Calculated properties

Within MACE-MPA-0 (machine-learned potential), orthorhombic Pd3 Sn1 [#59] is found to have a formation energy of -0.49 eV/atom.

Within MACE-MPA-0 (machine-learned potential), tetragonal Hf1 N2 Ti1 W4 [#99] (1/1 SL) is found to have a bulk modulus of 287 GPa.

Within HSE06, tetragonal Ni1 Pt2 [#139] is found to have a density of states N(E) averaged over approximately EF ± 0.4 eV of 0.370 states/eV per atom, a spin polarization near the Fermi level of -21.58 % and a maximum local spin moment of 1.309 μB.

Within r²SCAN, cubic Ga2 Ir1 Ru1 [#225] is found to have a cell volume per atom of 13.6 Å^3/atom.

monoclinic Ag2 Hf1 Hg1 Li2 [#8] was studied in r²SCAN+SOC (remark: doubtful: it includes the strain energy of another functional's geometry), where its formation energy equals -0.02 eV/atom.

Within HSE06, orthorhombic O1 Pt1 Sn1 [#29] is found to have a formation energy of -0.69 eV/atom.

Within PBEsol, cubic Li1 Lu1 Pd1 Si1 [#216] is found to have a formation energy of -0.73 eV/atom.

tetragonal Ca1 P2 Rb2 Sr1 [#115] was studied in PBEsol, where its formation energy equals -0.74 eV/atom.